| Formula | Case | Method | Remark | Result |
|---|---|---|---|---|
| CH$_{3}$CH$_{2}$CH/D0_23-ZrAl$_{3}$(110) (Al-terminated) | - | optB88-vdW//rev-vdW-DF2 | the same calculation in rev-vdW-DF2 missed its lab check | E$_{form}$ using CH$_{4}$ gas and H$_{2}$ gas as references 1.56 eV |
| SiH$_{2}$Cl on Cp-covered CoSi(100) (mixed Co/Si termination, initially 1.9 Cp ligands per nm²) | 1.56 nm² surface supercell | rev-vdW-DF2 | this method missed its lab check on clean surfaces | formation energy (gas-phase references: SiH$_{4}$, HCl, H$_{2}$) -2.30 eV |
| carbon interstitial (C_i) in the vicinity of the SiO$_{2}$–4H-SiC(11$\bar{2}$0) interface | 0.7 Å into the amorphous SiO2 from interface 2, bonded to 1 C + 1 O at charge +2, bonded to 1 C + 1 O + 1 Si at charge -2, Fermi level at the VBM of 4H-SiC, against graphite | r2SCAN | one site in one model; not checked against measurements | defect formation energy in charge state +2 0.16 eV; defect formation energy in charge state +1 1.39 eV; defect formation energy in charge state 0 1.43 eV; defect formation energy in charge state -1 4.05 eV |
| Ru(cymene) adsorbed on Ru(10-15) precovered with 8.9 O per nm² | 1.69 nm² cell, cymene: p-cymene | rev-vdW-DF2 | this method missed its lab check on clean surfaces; the layer has a lower arrangement that the search missed; the search may have missed a lower arrangement of the layer | ΔE$_{f}$ (vs. Ru(s), CH$_{4}$(g), H$_{2}$(g)) 6.07 eV |
| CH$_{2}$CHCC on the Al-terminated (10$\bar{1}$1) surface of Ni$_{2}$Al$_{3}$ | - | r2SCAN+rVV10//rev-vdW-DF2 | the same calculation in rev-vdW-DF2 missed its lab check | E$_{form}$ using CH$_{4}$ gas and H$_{2}$ gas as references 4.56 eV |
| Al(Me-amd)I adsorbed on Al/Cu-terminated θ-CuAl2(101) | Me-amd: N,N'-dimethylacetamidinate | RPBE//rev-vdW-DF2 | the same calculation in rev-vdW-DF2 missed its lab check | formation energy relative to Al(s), CH$_{4}$(g), NH$_{3}$(g), HI(g) and H$_{2}$(g) 3.23 eV |
| a Si vacancy near the interface of Si2N2O on Si(001) | 3.5 Å into the Si from interface 2, at a site bonded to 4 Si, Fermi level at the VBM of Si, against Si | r2SCAN | one site in one model; a nearby site is lower; a lower state of another sort isn't counted; includes a wider rearrangement of the stack; not converged with the cell's size; not checked against measurements | defect formation energy in charge state 0 2.57 eV |
| In_Hf point defect close to the interface of amorphous HfO$_{2}$ on amorphous InGa$_{3}$Zn$_{2}$O$_{8}$ | d = 5.7 Å from interface 2 (a-HfO$_{2}$ side), 7-coordinated by O, E$_{F}$ = E$_{V}$ of a-InGa$_{3}$Zn$_{2}$O$_{8}$, reservoirs tetragonal In and hcp Hf | HISS | one site in one model; a hybrid's energy for a metal is a doubtful reference; not checked against measurements | defect formation energy in charge state 0 8.54 eV |